a collision-limit estimate on r2SCAN-D4//PBE0-D3(BJ) run on the gas-phase reaction Ti(NEt2)(OMe)3 → Ti(OMe)3 + NEt2 (remark: not checked against measurements) finished: log10 of the upper-bound first-order rate constant (s⁻¹) in the high-pressure limit at 200 °C = -10.6, log10 of the upper-bound first-order rate constant (s⁻¹) in the high-pressure limit at 300 °C = -5.0, log10 of the upper-bound first-order rate constant (s⁻¹) in the high-pressure limit at 400 °C = -1.1
a collision-limit estimate on ωB97M-V//PBE0-D3(BJ) run on the gas-phase reaction Hf(NMe2)3(acac) → Hf(NMe2)3 + acac, acac: acetylacetonato (remark: not checked against measurements) finished: log10 of the upper-bound first-order rate constant (s⁻¹) in the high-pressure limit at 200 °C = -37.8, log10 of the upper-bound first-order rate constant (s⁻¹) in the high-pressure limit at 300 °C = -27.5, log10 of the upper-bound first-order rate constant (s⁻¹) in the high-pressure limit at 400 °C = -20.3
a collision-limit estimate on ωB97M-V//PBE0-D3(BJ) run on gas-phase reaction Hf(OMe)3(OEt) → Hf(OMe)3 + OEt (remark: not checked against measurements) finished: log10 of the upper-bound first-order rate constant (s⁻¹) in the high-pressure limit at 200 °C = -32.3, log10 of the upper-bound first-order rate constant (s⁻¹) in the high-pressure limit at 300 °C = -22.9, log10 of the upper-bound first-order rate constant (s⁻¹) in the high-pressure limit at 400 °C = -16.3
a collision-limit estimate on CCSD(T)//PBE0-D3(BJ) run on gas-phase reaction MgCpI → MgCp + I (remark: not checked against measurements) finished: log10 of the upper-bound first-order rate constant (s⁻¹) in the high-pressure limit at 200 °C = -21.4, log10 of the upper-bound first-order rate constant (s⁻¹) in the high-pressure limit at 300 °C = -14.8, log10 of the upper-bound first-order rate constant (s⁻¹) in the high-pressure limit at 400 °C = -10.1
a collision-limit estimate on ωB97M-V//PBE0-D3(BJ) run on gas-phase reaction Mg(acac)2(py) → Mg(acac)2 + pyridine, acac: acetylacetonato, py: pyridine (remark: not checked against measurements) finished: log10 of the upper-bound first-order rate constant (s⁻¹) in the high-pressure limit at 200 °C = 11.3, log10 of the upper-bound first-order rate constant (s⁻¹) in the high-pressure limit at 300 °C = 12.6
a collision-limit estimate on r2SCAN-D4//PBE0-D3(BJ) run on gas-phase reaction W(OMe)5 → W(OMe)4 + OMe (remark: not checked against measurements) finished: log10 of the upper-bound first-order rate constant (s⁻¹) in the high-pressure limit at 200 °C = -15.4, log10 of the upper-bound first-order rate constant (s⁻¹) in the high-pressure limit at 300 °C = -9.5, log10 of the upper-bound first-order rate constant (s⁻¹) in the high-pressure limit at 400 °C = -5.4
a collision-limit estimate on CCSD(T)//PBE0-D3(BJ) run on the gas-phase reaction Pd(MeCp)(allyl) → Pd(MeCp) + allyl (remark: not checked against measurements; the program warned about an electronic state) finished: log10 of the upper-bound first-order rate constant (s⁻¹) in the high-pressure limit at 200 °C = -16.0, log10 of the upper-bound first-order rate constant (s⁻¹) in the high-pressure limit at 300 °C = -9.7, log10 of the upper-bound first-order rate constant (s⁻¹) in the high-pressure limit at 400 °C = -5.2
a collision-limit estimate on r2SCAN-D4//PBE0-D3(BJ) run on gas-phase reaction InH3(py) → InH3 + pyridine, py: pyridine (remark: not checked against measurements) finished: log10 of the upper-bound first-order rate constant (s⁻¹) in the high-pressure limit at 200 °C = 8.0, log10 of the upper-bound first-order rate constant (s⁻¹) in the high-pressure limit at 300 °C = 9.6, log10 of the upper-bound first-order rate constant (s⁻¹) in the high-pressure limit at 400 °C = 10.7